Calculated properties

When orthorhombic InZnCo [Pmmm] is calculated with DFT-r2SCAN, the atomic volume is 17 Å3/atom.
We ran DFT-r2SCAN on Y4Si3S12 [R3c] and found that its atomic volume is 21 Å3/atom.
When tetragonal CuPd5Fe4 [P4/mmm] is calculated with DFT-r2SCAN, the atomic volume is 14 Å3/atom.
When rhombohedral Np3BaTl2O12 [R-3m] is calculated with DFT-r2SCAN, the atomic volume is 18 Å3/atom.
When triclinic C20H24Cl4N6Zn2 [P-1] is calculated with r²SCAN+rVV10, the atomic volume is 11 Å3/atom.
When hexagonal SnPtY [P-62m] is calculated with DFT-r2SCAN, the atomic volume is 22 Å3/atom.
When monoclinic PuAgNa2Br6 [P2_1/c] is calculated with r²SCAN+U, the atomic volume is 30 Å3/atom.
We ran DFT-r2SCAN on orthorhombic CaOHF [Pmn2_1] and found that its atomic volume is 12 Å3/atom.
When CsRbZrO3 [C2/c] is calculated with DFT-r2SCAN, the atomic volume is 21 Å3/atom.
We ran DFT-r2SCAN on trigonal InFe8Ta3 [P3m1] and found that its atomic volume is 14 Å3/atom.
When SrAlBi [Pnma] is calculated with r²SCAN+rVV10, the atomic volume is 32 Å3/atom.
When monoclinic DyK3As2S8 [C2/c] is calculated with r²SCAN+rVV10, the atomic volume is 27 Å3/atom.